At the HSE06 hybrid DFT level, the vacancy–nitrogen complex (VO–NO) in m-HfO₂ (charge 0, spin 1/2, on the O site with 4 Hf at a mean 2.20 Å and the O site with 3 Hf at a mean 2.08 Å, about C1 symmetry, nucleus: Hf with 6 O at 2.06 to 2.25 Å and 1 N at 2.19 Å, 6.16 Å from the atom with the most spin) (remark: hardly checked against measurements for such a metal; the orbital term is left out, and may be large; the isotropic part lacks core polarization) shows a ¹⁷⁷Hf isotropic hyperfine parameter a_iso of 18.9 MHz and a ¹⁷⁷Hf anisotropic hyperfine parameter b (A∥ = a + 2b) of 0.85 MHz.